Relaxed structures from a DFT study of a free-standing (111) film of 6 cation layers cut from cubic (fluorite, Fm-3m) CeO2; 1×2 cell, bare, doped with 2 La for Ce and 1 O vacancy per 102 Å² cell

They can include metastable forms, forms that only their symmetry keeps from distorting, and reference structures, such as a clean host or a free molecule. Many lattices were held, and may come from another functional. Learned potentials proposed many of the starting structures, and made any amorphous part.

A film (46 Ce, 2 La and 95 O atoms), relaxed in r2SCAN+rVV10:
143
Lattice="7.6747 0 0 7.6747 13.293 0 0 0 31.3" pbc="T T F"
O 1.924 3.317 7.038
O 5.748 3.318 7.038
O 5.75 9.949 7.033
O 9.597 9.949 7.033
O 7.673 13.278 7.018
O 11.51 13.292 7.019
O 3.837 6.629 7.05
O 7.674 6.618 7.053
Ce 1.92 1.09 7.778
Ce 5.752 1.09 7.778
Ce 3.836 4.418 7.801
Ce 7.674 4.42 7.806
Ce 5.757 7.74 7.812
Ce 9.59 7.74 7.812
Ce 7.673 11.061 7.788
Ce 11.511 11.066 7.785
O 3.836 2.209 8.596
O 7.673 2.188 8.564
O 5.746 5.521 8.615
O 9.602 5.52 8.615
O 7.674 8.848 8.58
O 11.511 8.858 8.591
O 9.592 12.172 8.567
O 13.429 12.172 8.567
O 1.925 1.083 10.093
O 5.747 1.083 10.093
O 3.836 4.415 10.147
O 7.674 4.397 10.097
O 5.767 7.741 10.116
O 9.58 7.741 10.116
O 7.673 11.065 10.091
O 11.51 11.104 10.103
Ce 3.836 2.204 10.908
Ce 7.673 2.176 10.863
Ce 5.745 5.518 10.925
Ce 9.602 5.518 10.925
Ce 7.673 8.859 10.919
Ce 11.511 8.877 10.895
Ce 9.588 12.172 10.904
Ce 13.433 12.172 10.904
O 3.836 0.048 11.739
O 5.781 3.281 11.669
O 9.566 3.281 11.669
O 7.673 6.565 11.676
O 11.511 6.69 11.664
O 9.596 9.98 11.667
O 13.425 9.98 11.667
O 7.673 13.248 11.671
O 7.673 2.12 13.22
O 7.673 8.942 13.23
O 11.51 8.926 13.232
O 9.599 12.172 13.269
O 13.421 12.172 13.269
O 3.836 2.327 13.373
O 5.516 5.397 13.39
O 9.83 5.397 13.39
Ce 5.845 3.224 14.016
Ce 9.501 3.224 14.016
Ce 11.51 6.799 14.032
La 7.673 6.631 14.091
Ce 9.582 9.989 14.068
Ce 13.438 9.989 14.068
Ce 7.673 13.233 14.073
Ce 11.51 13.283 14.085
O 1.889 1.058 14.848
O 5.782 1.058 14.848
O 7.673 4.278 14.766
O 5.686 7.847 14.871
O 9.659 7.847 14.871
O 7.673 11.077 14.865
O 11.51 11.1 14.87
O 2.159 3.376 16.276
O 5.512 3.376 16.276
O 3.835 6.439 16.29
O 3.835 0.024 16.425
O 7.673 13.272 16.433
O 7.672 6.742 16.5
O 9.588 10.003 16.461
O 13.432 10.003 16.461
Ce 1.926 1.104 17.231
Ce 5.745 1.104 17.231
La 7.672 4.441 17.222
Ce 5.764 7.761 17.237
Ce 9.581 7.761 17.237
Ce 7.672 11.089 17.242
Ce 11.51 11.076 17.228
Ce 3.835 4.439 17.407
O 7.672 2.161 17.966
O 11.51 8.797 17.963
O 7.672 8.895 18.034
O 9.607 12.218 18.016
O 13.412 12.218 18.016
O 3.835 2.188 18.087
O 5.687 5.586 18.104
O 9.657 5.586 18.104
O 1.902 1.114 19.603
O 5.768 1.114 19.603
O 5.759 7.793 19.612
O 9.585 7.793 19.612
O 7.672 11.106 19.591
O 11.509 11.053 19.565
O 3.835 4.407 19.678
O 7.672 4.421 19.696
Ce 3.834 2.199 20.424
Ce 7.672 2.22 20.4
Ce 5.767 5.55 20.423
Ce 9.577 5.55 20.422
Ce 7.672 8.882 20.385
Ce 11.509 8.865 20.385
Ce 9.589 12.196 20.384
Ce 13.43 12.196 20.384
O 7.672 0.002 21.192
O 1.921 3.31 21.222
O 5.748 3.31 21.222
O 7.671 6.675 21.204
O 11.509 6.663 21.195
O 9.592 9.995 21.186
O 13.426 9.995 21.186
O 11.509 13.28 21.178
O 3.834 2.198 22.739
O 7.671 2.214 22.727
O 5.757 5.552 22.728
O 9.586 5.552 22.728
O 7.672 8.881 22.716
O 11.509 8.875 22.706
O 9.593 12.196 22.713
O 13.425 12.196 22.713
Ce 3.834 -0.001 23.519
Ce 7.671 0.006 23.512
Ce 5.756 3.322 23.519
Ce 9.587 3.322 23.519
Ce 7.671 6.663 23.517
Ce 11.508 6.659 23.511
Ce 9.589 9.984 23.5
Ce 13.429 9.984 23.5
O 1.912 1.107 24.282
O 5.756 1.107 24.282
O 3.834 4.439 24.265
O 7.671 4.436 24.274
O 5.752 7.77 24.269
O 9.591 7.77 24.269
O 7.671 11.089 24.268
O 11.509 11.086 24.271

A film (46 Ce, 2 La and 95 O atoms), relaxed in r2SCAN+rVV10:
143
Lattice="7.6747 0 0 7.6747 13.293 0 0 0 31.3" pbc="T T F"
O 1.916 3.313 7.024
O 5.753 3.31 7.02
O 7.671 6.645 7.026
O 11.507 6.644 7.035
O 9.588 9.964 7.032
O 13.427 9.967 7.033
O 11.511 13.285 7.025
O 15.342 13.285 7.035
Ce 1.915 1.098 7.795
Ce 5.753 1.097 7.795
Ce 3.835 4.417 7.783
Ce 7.67 4.414 7.775
Ce 5.754 7.752 7.787
Ce 9.586 7.754 7.783
Ce 7.67 11.076 7.799
Ce 11.508 11.082 7.792
O 3.837 2.203 8.583
O 7.669 2.208 8.581
O 5.756 5.517 8.566
O 9.585 5.527 8.572
O 7.67 8.86 8.585
O 11.507 8.869 8.579
O 9.597 12.187 8.58
O 13.418 12.181 8.59
O 1.913 1.112 10.106
O 5.757 1.103 10.115
O 3.831 4.408 10.095
O 7.674 4.412 10.097
O 5.755 7.731 10.085
O 9.584 7.749 10.096
O 7.678 11.092 10.097
O 11.499 11.086 10.127
Ce 3.835 2.213 10.909
Ce 7.672 2.203 10.914
Ce 5.767 5.523 10.878
Ce 9.574 5.524 10.876
Ce 7.673 8.852 10.902
Ce 11.503 8.874 10.882
Ce 9.587 12.184 10.917
Ce 13.43 12.182 10.921
O 3.836 6.621 11.63
O 5.786 9.945 11.625
O 0.008 0.004 11.701
O 3.825 0.04 11.709
O 1.916 3.31 11.707
O 5.754 3.307 11.703
O 7.666 6.63 11.675
O 9.544 9.976 11.691
O 5.764 5.54 13.227
O 9.576 5.544 13.229
O 11.424 8.83 13.187
O 7.673 2.223 13.29
O 3.836 2.285 13.331
O 9.611 12.172 13.254
O 13.414 12.243 13.254
O 7.764 8.727 13.372
Ce 11.5 6.638 13.897
Ce 3.837 0.003 14.069
Ce 5.756 3.324 14.065
Ce 9.589 3.32 14.064
Ce 7.679 6.61 14.068
La 5.745 9.947 14.085
Ce 9.604 9.974 14.08
Ce 7.674 13.285 14.056
O 1.914 1.086 14.837
O 7.675 4.454 14.783
O 5.759 1.103 14.852
O 7.755 11.118 14.881
O 11.432 11.095 14.914
O 3.828 4.609 14.965
O 5.52 7.586 15.049
O 9.808 7.641 15.03
O 3.841 0.001 16.445
O 7.67 0.008 16.44
O 1.975 3.244 16.411
O 5.696 3.257 16.416
O 7.677 6.791 16.428
O 5.782 10.009 16.546
O 9.565 9.978 16.481
Ce 1.907 1.089 17.228
Ce 5.766 1.092 17.229
La 7.675 4.458 17.211
Ce 7.678 11.129 17.234
Ce 11.508 11.089 17.222
Ce 3.838 4.282 17.265
Ce 5.845 7.844 17.292
Ce 9.504 7.842 17.283
O 5.531 5.673 17.917
O 9.821 5.67 17.907
O 11.507 8.715 17.935
O 9.598 12.198 18.028
O 13.426 12.217 18.041
O 7.677 2.147 18.068
O 3.834 2.175 18.059
O 7.683 8.912 18.09
O 1.926 1.098 19.627
O 5.748 1.107 19.635
O 3.836 4.39 19.63
O 7.676 4.514 19.625
O 5.78 7.787 19.642
O 9.571 7.781 19.646
O 11.51 11.023 19.562
O 7.676 11.109 19.624
Ce 3.837 2.202 20.404
Ce 7.674 2.218 20.379
Ce 5.747 5.555 20.385
Ce 9.603 5.555 20.385
Ce 7.676 8.892 20.441
Ce 11.511 8.864 20.395
Ce 9.589 12.194 20.394
Ce 13.434 12.196 20.39
O 7.675 0.008 21.2
O 5.767 3.338 21.186
O 9.582 3.334 21.185
O 7.673 6.673 21.214
O 11.513 6.653 21.165
O 9.601 9.991 21.209
O 13.423 9.991 21.209
O 11.511 13.263 21.193
O 3.837 2.215 22.708
O 7.673 2.225 22.717
O 5.747 5.552 22.697
O 9.602 5.551 22.694
O 7.675 8.885 22.741
O 11.511 8.864 22.708
O 9.592 12.197 22.73
O 13.43 12.198 22.729
Ce 3.837 0.008 23.512
Ce 7.673 0.013 23.509
Ce 5.757 3.333 23.493
Ce 9.591 3.332 23.493
Ce 7.674 6.652 23.503
Ce 11.511 6.655 23.507
Ce 9.596 9.985 23.522
Ce 13.427 9.985 23.52
O 1.922 1.125 24.267
O 5.751 1.125 24.268
O 3.836 4.44 24.256
O 7.674 4.451 24.254
O 5.748 7.757 24.267
O 9.6 7.756 24.268
O 7.673 11.092 24.28
O 11.511 11.078 24.278

A film (46 Ce, 2 La and 95 O atoms), relaxed in r2SCAN+rVV10:
143
Lattice="7.6747 0 0 7.6747 13.293 0 0 0 31.3" pbc="T T F"
O 3.831 0.001 7.013
O 7.67 0 7.013
O 5.75 3.326 7.012
O 9.588 3.326 7.012
O 7.669 6.647 7.018
O 11.506 6.646 7.019
O 9.587 9.968 7.019
O 13.425 9.967 7.018
Ce 1.912 1.108 7.771
Ce 5.75 1.107 7.773
Ce 3.831 4.431 7.772
Ce 7.669 4.43 7.772
Ce 5.751 7.756 7.779
Ce 9.587 7.755 7.781
Ce 7.668 11.078 7.778
Ce 11.506 11.079 7.777
O 3.832 2.216 8.563
O 7.669 2.216 8.561
O 5.751 5.537 8.567
O 9.588 5.538 8.569
O 7.67 8.861 8.571
O 11.506 8.862 8.57
O 9.588 12.188 8.565
O 13.425 12.187 8.563
O 1.912 1.111 10.086
O 5.752 1.108 10.086
O 3.831 4.429 10.09
O 7.671 4.427 10.087
O 5.75 7.755 10.093
O 9.589 7.754 10.1
O 7.667 11.081 10.088
O 11.509 11.08 10.087
Ce 3.833 2.213 10.887
Ce 7.669 2.212 10.888
Ce 5.752 5.53 10.88
Ce 9.588 5.533 10.886
Ce 7.667 8.866 10.892
Ce 11.509 8.868 10.888
Ce 9.587 12.195 10.884
Ce 13.425 12.19 10.891
O 3.83 0.004 11.663
O 7.669 0.002 11.67
O 5.754 3.314 11.67
O 9.586 3.319 11.676
O 3.837 6.642 11.673
O 7.666 6.633 11.668
O 9.59 9.989 11.664
O 13.424 9.978 11.676
O 3.833 2.214 13.238
O 7.671 2.203 13.246
O 5.75 5.508 13.238
O 9.593 5.518 13.244
O 7.676 8.857 13.223
O 11.502 8.874 13.235
O 9.589 12.22 13.247
O 13.421 12.211 13.239
Ce 3.833 0.007 14.031
Ce 7.668 0.002 14.037
Ce 5.753 3.311 14.032
Ce 9.59 3.324 14.03
Ce 3.851 6.636 14.003
Ce 7.657 6.637 14.005
Ce 9.59 9.993 14.004
Ce 13.419 9.974 14.03
O 5.759 7.747 14.742
O 5.744 1.117 14.838
O 3.839 4.393 14.831
O 7.668 4.392 14.828
O 9.587 7.748 14.758
O 7.657 11.076 14.754
O 11.512 11.118 14.798
O 1.925 1.151 14.851
O 7.725 6.58 16.349
O 11.465 6.581 16.348
O 9.679 9.935 16.328
O 3.824 0.009 16.395
O 7.684 0.078 16.4
O 5.754 3.337 16.421
O 13.308 9.983 16.441
O 9.592 3.394 16.468
Ce 9.605 7.736 17.025
Ce 1.916 1.118 17.192
Ce 5.754 1.111 17.183
Ce 3.839 4.427 17.19
Ce 7.671 4.431 17.191
La 5.751 7.737 17.222
La 7.681 11.069 17.209
Ce 11.501 11.098 17.188
O 3.834 2.218 17.996
O 7.674 2.237 18.01
O 9.668 12.22 18.048
O 13.354 12.262 18.046
O 5.752 5.46 18.062
O 9.601 5.691 18.149
O 7.945 8.7 18.242
O 11.264 8.744 18.222
O 1.913 1.114 19.59
O 5.759 1.142 19.601
O 3.836 4.396 19.613
O 7.674 4.409 19.617
O 11.538 11.091 19.63
O 5.754 7.781 19.719
O 7.65 11.12 19.69
Ce 5.755 5.538 20.327
Ce 9.598 12.196 20.344
Ce 3.846 2.202 20.354
Ce 7.664 2.205 20.357
Ce 9.592 5.396 20.405
Ce 7.584 8.945 20.438
Ce 11.602 8.945 20.426
Ce 13.425 12.237 20.36
O 7.858 6.736 21.085
O 11.324 6.735 21.076
O 9.596 9.816 21.114
O 3.833 0.022 21.182
O 7.676 0.038 21.195
O 1.92 3.288 21.195
O 5.754 3.334 21.185
O 13.422 10.022 21.24
O 5.752 5.633 22.583
O 3.831 2.226 22.716
O 7.681 2.236 22.726
O 9.593 5.483 22.734
O 9.594 12.126 22.665
O 13.427 12.207 22.735
O 7.641 8.892 22.754
O 11.541 8.889 22.754
Ce 3.845 0.009 23.491
Ce 7.664 0.01 23.486
Ce 1.921 3.307 23.502
Ce 5.755 3.338 23.474
Ce 7.675 6.659 23.467
Ce 11.508 6.664 23.464
Ce 9.592 9.975 23.493
Ce 13.428 9.999 23.565
O 1.921 1.094 24.246
O 3.888 4.468 24.232
O 7.619 4.478 24.234
O 9.592 7.752 24.227
O 5.754 1.124 24.252
O 5.753 7.727 24.272
O 7.681 11.096 24.285
O 11.504 11.095 24.288
